First-principles data

PET-OMat-S (machine-learned potential) gives Zn5STe4 (R3m) a volume per atom of 27.6 Å^3/atom. PBEsol gives GeSb2Se4 (R-3m) ((0001)-plane biaxial strain: -1.5%) a volume per atom of 23.3 Å^3/atom. PBE gives HgCdTe2 (R3m) a volume per atom of 36.3 Å^3/atom. PBE+D3 gives GaBNP (P3m1) a volume per atom of 11.9 Å^3/atom.